First-principles data

We ran PBE0-D3(BJ)/SMD//B3LYP-D4 on the aqueous cleavage of the In-As bond of In(OH)2(H2O)-AsH2 (a cluster model of InAs) by OH⁻ (6 further explicit waters, etchant at 1 mol/L, an alternative to the lowest path found, hydrolysis) (remark: this method missed its lab check; the vibrations don't confirm a saddle; the metal has fewer neighbors than in many solids, so may react far more easily than its film; the metal may hold too few waters; ωB97M-V's barriers on metals are below measured ones) and found that its activation free energy at 25 °C (largest rise from the reactants or any earlier minimum) is 120.9 kJ/mol.
We ran ωB97M-V/SMD//B3LYP-D4 on the aqueous cleavage of the Ge-O bond of GeF3-OGe(OH)3 (a cluster model of GeO2) by H2O2 (keeping its O-O bond) (3 further explicit waters, etchant at 1 mol/L, associative path) (remark: this method missed its lab check) and found that its Gibbs free energy barrier at 25 °C (largest rise from the reactants or any preceding minimum, including off-path minima) is 46.6 kJ/mol and its log10 k (Eyring, per bond, k in s⁻¹, 25 °C, 1 M etchant) is 4.6.
When the aqueous cleavage of the Mo-O bond of MoO2(OH)-OMoO2OH (a cluster model of MoO3) by HF (4 further explicit waters, etchant at 1 mol/L, a path on which the metal first binds the new group) is calculated with PBE0-D3(BJ)/SMD//B3LYP-D4 (remark: this method missed its lab check; the metal has fewer neighbors than in many solids, so may react far more easily than its film; the metal may hold too few waters; ωB97M-V's barriers on metals are below measured ones; forms with a further bridge, which can be much lower, were left out), the activation free energy at 25 °C (largest rise from the reactants or any earlier minimum) is 50.3 kJ/mol and the log10 k (Eyring, per bond, k in s⁻¹, 25 °C, 1 M etchant) is 4.0.
We ran ωB97M-V/SMD//B3LYP-D4 on the attack of HF2⁻ on Si(OH)3-CH2Si(OH)3 (a cluster representing SiC or SiCO) with Si–C cleavage in water (3 further explicit waters, etchant at 1 mol/L, associative path) (remark: this method missed its lab check) and found that its activation free energy at 25 °C (largest rise from the reactants or any earlier minimum) is 137.8 kJ/mol, its log10 k (Eyring, per bond, k in s⁻¹, 25 °C, 1 M etchant) is -11.3 and its per-bond log_10(k_TST/L mol⁻¹ s⁻¹) at 25 °C in the dilute limit is -11.3.
We ran LC-ωPBE-D3(BJ)/SMD//B3LYP-D4 on the oxidation of the Ge–Si bond in SiGe (modeled by the cluster Ge(SiH3)2(OH)-SiH3) by H2O2 combined with HCl in aqueous solution (3 further explicit waters, etchant at 1 mol/L, its parts already together, multistep oxidation) (remark: this method missed its lab check; ωB97M-V's barriers for Ge and SiGe are far above those from measured etch rates) and found that its activation free energy at 25 °C (largest rise from the reactants or any earlier minimum) is 116.6 kJ/mol and its log10 of the Eyring rate constant per bond (s⁻¹) at 25 °C and 1 M preassociated etchant is -7.6.
When the wet-etch step in which aqueous OH⁻ breaks the Sn-O bond of the SnO2 cluster model Sn(OH)3-OSn(OH)3 (3 further explicit waters, etchant at 1 mol/L, hydrolysis) is calculated with PBE0-D3(BJ)/SMD//B3LYP-D4 (remark: this method missed its lab check; the metal has fewer neighbors than in many solids, so may react far more easily than its film; the metal may hold too few waters; ωB97M-V's barriers on metals are below measured ones; forms with a further bridge, which can be much lower, were left out), the activation free energy at 25 °C (largest rise from the reactants or any earlier minimum) is 42.7 kJ/mol and the log10 k (Eyring, per bond, k in s⁻¹, 25 °C, 1 M etchant) is 5.3.
When SiHF2-SiH3 + OH⁻ + N(CH3)4⁺ (aqueous Si–Si cleavage, Si cluster model) (3 further explicit waters, etchant at 1 mol/L, its parts already together, an alternative to the lowest path found, associative path) is calculated with LC-ωPBE-D3(BJ)/SMD//B3LYP-D4 (remark: this method missed its lab check; rough, as a constrained structure stands in for a saddle), the activation free energy at 25 °C (largest rise from the reactants or any earlier minimum) is 69.1 kJ/mol.
When the aqueous oxidation of the Si-Sb bond of SiH2(OH)-SbH2 (a cluster model of antimony-doped silicon) by ClO⁻ (3 further explicit waters, etchant at 1 mol/L, an alternative to the lowest path found, multistep oxidation) is calculated with PBE0-D3(BJ)/SMD//B3LYP-D4 (remark: this method missed its lab check; only the oxidant's O transfer was searched, and its Cl transfer may be much faster), the activation free energy at 25 °C (largest rise from the reactants or any earlier minimum) is 39.7 kJ/mol.